Calculated properties

| formula | space group | case | functional | remark | ionization energy [eV] | experiment |
|---|---|---|---|---|---|---|
| trigonal ScGe2SbS5 | P3m1 | two-dimensional crystal, 1 layer | optB88-vdW | doubtful | 6.5 | - |
| orthorhombic AlIn2P2Sb(010) surface | Imm2 | 4.3 Å film | DFT (PBE) | - | 4.5 | - |
| rhombohedral TiPbBr6 | R3 | two-dimensional crystal, 2 layers | DFT (PBEsol) | doubtful | 6.9 | - |
| hexagonal CdS(10-10) surface | - | 18.2 Å film | PBE+D3 | - | 6.0 | CdS (P63mc): ionisation energy = 7.21 eV |
| BP | R-3m | (11-20) surface, 8.1 Å film | r2SCAN+D3(BJ)-ATM | - | 5.5 | - |
| AlP | - | two-dimensional crystal | DFT (PBEsol) | - | 5.4 | - |
| ZB InP(110) surface | - | 4.2 Å film | HSE06@PBE | - | 5.8 | ionisation energy = 5.69 eV ((110) face, photothreshold) |
| Si2CGe | Pmn21 | (100) surface, 3.4 Å film | WC | - | 4.9 | - |
| Ga2AlP3 | P3m1 | (11-20) surface, 7.7 Å film | MS2 | - | 5.8 | - |
| ordered Hf0.5Zr0.5PI0.75Cl0.25 | - | two-dimensional crystal | r2SCAN meta-GGA | doubtful | 5.7 | - |
| rhombohedral InGaAsBi(11-20) surface | R3m | 13.2 Å film | r2SCAN+D4 | - | 4.6 | - |
| alpha-SnS | Pnma | (010) surface, 10.1 Å film | HSE06 hybrid DFT | - | 5.4 | SnS (Pnma): ionisation energy = 4.71 eV (single crystal, 300 K, XPS) |